First-principles data

HSE06 on r²SCAN geometries predicts that an O atom (bonded to 2 Ga and 1 Zn; 3.58 Å from the defect) at interstitial H (charge -1; as H on metal; nearest metals Ga at 1.5 Å and In at 3.3 Å) in low-density a-InGaZnO₄ model with ρ = 4.75 g·cm⁻³ (remark: such values missed their lab check; a learned potential made the glass; usually not the lowest form at this charge) has a ¹⁷O quadrupolar coupling constant C_Q of 4.06 MHz.